DFT results

When As$_2$O$_2$Se (P1) is calculated with r2SCAN+rVV10, the calculated band gap is 2.32 eV.
We ran HSEsol on BeHgGeSiAs4 (I-4) and found that its calculated band gap is 1.11 eV.